Relaxed structures from a DFT study of an interstitial O2 molecule in amorphous In-Ga-Zn oxide (In:Ga:Zn = 3:1:1)

They can include metastable forms and reference structures, such as a clean host or a free molecule. Learned potentials proposed many of the starting structures, and made any amorphous part.

A periodic cell (Ga14In42O100Zn14, charge -2), relaxed in r2SCAN:
170
Lattice="13.0672 0 0 0 13.0672 0 0 0 13.0672" pbc="T T T"
O 4.266 8.168 0.031
O 3.732 5.359 0.138
Ga 5.41 1.993 0.152
Ga 12.568 3.773 0.427
O 10.415 6.722 0.407
O 12.994 10.306 0.538
O 6.937 2.851 0.75
O 1.235 3.02 0.71
O 6.807 6.484 0.827
O 7.046 9.313 0.802
O 11.995 1.925 0.94
In 8.526 7.775 0.907
In 2.488 7.199 0.973
Zn 4.403 12.202 1.05
O 9.327 1.226 1.234
Ga 12.1 8.843 1.153
O 2.613 0.052 1.272
O 5.514 0.684 1.418
O 9.198 4.381 1.424
In 9.817 11.199 1.456
In 2.877 3.954 1.571
In 7.183 4.676 1.637
In 0.383 12.182 1.62
In 5.089 9.105 1.744
O 10.401 9.166 1.816
O 11.982 4.752 1.904
O 0.353 7.849 1.877
In 7.463 0.836 2.051
O 7.933 11.806 2.122
O 11.344 12.409 2.117
Ga 10.919 1.151 2.209
O 2.083 5.686 2.346
O 4.785 11.001 2.513
O 3.171 8.426 2.63
Ga 10.22 5.21 2.693
O 8.737 6.903 2.86
O 3.645 2.741 3.056
In 0.16 6.081 3.1
Zn 1.259 9.15 3.119
O 0.607 0.631 3.245
O 0.986 10.975 3.219
In 2.695 0.891 3.264
Ga 7.387 10.474 3.321
O 6.452 8.848 3.37
O 6.503 4.835 3.499
O 11.071 1.95 3.825
O 11.215 6.442 3.85
O 7.601 1.545 3.965
In 9.937 8.27 3.979
O 9.122 10.236 3.965
In 6.905 6.852 4.194
O 9.516 4.395 4.299
In 0.006 2.37 4.444
O 0.325 4.484 4.519
O 1.006 7.686 4.49
In 4.449 11.136 4.518
Zn 0.306 12.097 4.595
O 4.899 6.866 4.836
In 3.097 7.768 4.756
O 6.56 11.24 4.845
O 3.686 13.002 4.839
Zn 4.01 2.921 4.94
In 7.53 3.575 4.851
Zn 7.267 0.032 5.09
O 11.4 9.209 5.099
O 1.929 1.942 5.229
O 11.753 12.735 5.433
In 11.13 4.988 5.525
O 3.322 9.726 5.47
O 8.102 7.992 5.598
In 10.388 11.024 5.597
In 10.302 1.417 5.778
O 5.738 2.767 5.821
O 9.095 12.777 5.802
O 6.972 5.424 6.031
Zn 12.771 8.181 5.966
O 11.796 3.038 6.139
Zn 7.197 9.676 6.149
O 3.334 4.236 6.152
In 1.376 5.116 6.234
O 1.129 11.899 6.379
O 8.364 2.578 6.639
In 4.856 5.735 6.566
O 12.607 6.207 6.575
In 2.479 0.521 6.703
O 2.691 6.739 6.672
O 6.605 0.109 6.976
O 8.775 10.381 7.086
Ga 6.564 1.961 7.238
O 9.927 5.562 7.235
In 2.38 10.334 7.239
In 7.952 6.701 7.337
O 5.793 10.07 7.436
O 0.792 8.991 7.477
In 12.464 12.654 7.518
O 11.33 10.964 7.55
Zn 8.388 12.271 7.568
O 11.018 1.133 7.826
Zn 8.922 4.015 7.812
Zn 5.344 11.932 7.799
O 3.414 12.008 7.832
O 3.672 1.86 7.921
Zn 12.433 2.616 7.961
Ga 3.242 3.652 8.048
O 0.762 1.112 8.074
O 1.424 4.03 8.087
O 5.707 7.191 8.069
O 11.168 8.287 8.159
Zn 1.864 7.44 8.295
Ga 9.623 9.324 8.335
O 4.713 4.709 8.398
In 11.664 6.24 8.473
Ga 5.144 8.863 8.639
O 3.241 8.826 8.769
In 12.462 9.804 8.846
O 8.494 7.972 8.861
O 7.535 5.22 9.005
O 6.389 2.133 9.062
O 11.999 4.056 9.272
O 8.648 12.851 9.329
Zn 9.901 1.315 9.409
O 9.468 3.187 9.439
O 0.566 6.528 9.447
Ga 5.568 5.91 9.576
O 0.265 11.646 9.651
O 5.353 12.563 9.655
Zn 1.156 0.397 9.842
In 4.327 1.476 9.835
O 10.056 10.298 9.874
In 0.845 3.986 10.204
O 2.965 3.43 10.286
In 7.405 3.491 10.38
O 10.729 6.178 10.396
O 5.205 9.547 10.415
Ga 10.53 4.27 10.597
O 3.95 6.399 10.644
In 8.544 6.626 10.575
In 7.057 0.289 10.652
O 10.754 0.208 10.797
O 6.524 7.063 10.777
O 2.834 0.308 10.897
O 12.504 9.075 10.868
In 4.021 11.518 10.868
Ga 9.574 11.839 10.858
O 0.57 1.951 11.025
In 3.253 8.387 11.048
O 5.668 4.479 11.21
O 2.428 10.297 11.249
O 8.239 1.839 11.442
In 12.964 6.903 11.414
O 5.495 1.358 11.541
O 7.835 11.628 11.543
Ga 3.859 4.313 11.62
O 8.772 4.681 11.558
In 10.492 9.167 11.567
In 0.49 10.849 11.656
O 8.64 8.356 11.885
In 6.695 9.949 11.938
O 0.186 4.909 12.023
In 11.953 1.167 12.075
O 11.087 3.246 12.072
O 1.636 7.666 12.229
In 5.413 6.516 12.407
O 10.326 11.026 12.495
O 5.053 11.202 12.625
O 0.424 12.805 12.637
In 2.024 1.352 12.667
O 11.408 7.638 12.859
O 3.755 2.772 12.965
In 9.136 2.917 12.985

A periodic cell (Ga14In42O100Zn14, charge -2), relaxed in HSE06:
170
Lattice="13.0672 0 0 0 13.0672 0 0 0 13.0672" pbc="T T T"
O 3.727 5.325 0.116
O 4.249 8.148 0.056
Ga 5.463 1.969 0.157
Ga 12.588 3.764 0.39
O 10.45 6.777 0.449
O 13.015 10.315 0.517
O 1.262 3.027 0.642
O 6.951 2.868 0.77
O 6.803 6.432 0.777
O 7.001 9.273 0.763
O 12.027 1.922 0.92
In 8.483 7.736 0.875
In 2.48 7.191 0.969
Ga 12.14 8.849 1.134
Zn 4.399 12.217 1.062
O 9.344 1.263 1.244
O 2.612 0.075 1.276
O 5.587 0.651 1.399
O 9.216 4.399 1.415
In 9.85 11.194 1.46
In 2.872 3.94 1.566
In 0.393 12.183 1.611
In 7.209 4.681 1.659
In 5.072 9.103 1.751
O 12.033 4.706 1.901
O 0.367 7.843 1.879
O 10.482 9.209 1.855
In 7.509 0.817 2.068
O 7.974 11.78 2.141
O 11.36 12.425 2.079
Ga 10.95 1.163 2.192
O 2.066 5.666 2.304
O 4.693 10.979 2.499
O 3.172 8.393 2.639
Ga 10.304 5.097 2.69
O 8.678 7.008 2.863
O 3.614 2.742 3.061
In 0.179 6.079 3.106
Zn 1.292 9.146 3.107
O 0.609 0.64 3.245
O 0.956 10.966 3.198
In 2.681 0.894 3.27
O 6.422 8.879 3.366
Ga 7.413 10.462 3.357
O 6.551 4.863 3.513
O 11.103 1.933 3.821
O 11.215 6.402 3.812
In 10.002 8.282 3.884
O 7.603 1.548 3.964
O 9.124 10.209 4.011
In 6.902 6.888 4.209
O 9.545 4.363 4.289
In 0.018 2.388 4.45
O 0.357 4.49 4.529
O 1.022 7.678 4.487
In 4.447 11.144 4.499
Zn 0.302 12.097 4.58
O 4.894 6.857 4.843
In 3.106 7.775 4.772
O 6.544 11.256 4.834
O 3.668 12.995 4.821
Zn 4.008 2.931 4.943
In 7.529 3.581 4.863
Zn 7.275 0.04 5.104
O 11.382 9.176 5.114
O 1.921 1.937 5.236
O 11.734 12.694 5.423
In 11.117 4.993 5.539
O 3.33 9.737 5.46
In 10.378 10.989 5.627
O 8.014 7.991 5.653
In 10.32 1.392 5.76
O 5.741 2.751 5.814
O 9.103 12.773 5.807
Zn 12.786 8.177 5.961
O 11.793 3.035 6.123
O 6.96 5.407 6.052
O 3.335 4.251 6.154
Zn 7.181 9.681 6.189
In 1.374 5.129 6.253
O 1.131 11.91 6.364
O 8.363 2.587 6.634
In 4.861 5.743 6.573
O 12.595 6.197 6.575
In 2.47 0.526 6.699
O 2.678 6.747 6.671
O 6.613 0.117 6.987
O 8.778 10.38 7.112
Ga 6.578 1.968 7.236
O 9.928 5.561 7.231
In 2.384 10.348 7.219
In 7.93 6.694 7.347
O 0.788 9.025 7.467
O 5.786 10.087 7.469
In 12.467 12.649 7.486
O 11.341 10.971 7.564
Zn 8.395 12.275 7.575
O 11.019 1.118 7.805
Zn 8.914 4.019 7.826
Zn 5.335 11.948 7.804
O 3.405 12.024 7.804
O 3.647 1.868 7.933
Zn 12.413 2.609 7.952
Ga 3.247 3.662 8.036
O 0.748 1.098 8.062
O 1.444 4.059 8.109
O 5.689 7.204 8.081
O 11.16 8.297 8.189
Zn 1.867 7.476 8.294
O 4.694 4.732 8.403
Ga 9.607 9.312 8.362
In 11.654 6.255 8.473
Ga 5.126 8.874 8.655
O 3.231 8.876 8.755
In 12.461 9.803 8.847
O 8.495 7.948 8.866
O 7.549 5.207 8.999
O 6.383 2.147 9.055
O 12.016 4.043 9.272
O 8.639 12.857 9.34
Zn 9.912 1.299 9.399
O 9.478 3.171 9.442
O 0.533 6.588 9.432
Ga 5.527 5.939 9.587
O 0.262 11.636 9.665
O 5.338 12.579 9.663
Zn 1.146 0.386 9.834
In 4.324 1.477 9.826
O 10.023 10.297 9.892
In 0.847 3.956 10.21
O 2.958 3.414 10.327
In 7.397 3.505 10.374
O 10.717 6.154 10.377
O 5.2 9.562 10.429
In 7.05 0.312 10.639
Ga 10.536 4.256 10.589
O 3.959 6.501 10.624
In 8.542 6.609 10.569
O 10.723 0.212 10.834
O 6.535 7.029 10.785
O 2.833 0.316 10.892
O 12.49 9.089 10.869
In 4.011 11.535 10.866
Ga 9.55 11.837 10.871
O 0.558 1.934 11.018
In 3.251 8.418 11.07
O 5.643 4.481 11.189
O 2.433 10.312 11.252
In 12.974 6.912 11.402
O 5.49 1.38 11.527
O 8.198 1.863 11.455
O 7.805 11.649 11.536
O 8.775 4.668 11.55
In 10.487 9.165 11.569
In 0.496 10.847 11.648
Ga 3.888 4.192 11.685
O 8.672 8.311 11.891
O 0.171 4.913 11.988
In 6.654 10 11.955
In 11.957 1.157 12.071
O 11.085 3.237 12.071
O 1.629 7.673 12.235
In 5.381 6.509 12.388
O 10.286 11.006 12.504
O 5.024 11.23 12.617
O 0.432 12.802 12.636
In 2.024 1.333 12.659
O 11.413 7.65 12.865
O 3.791 2.727 13.012
In 9.128 2.931 12.973
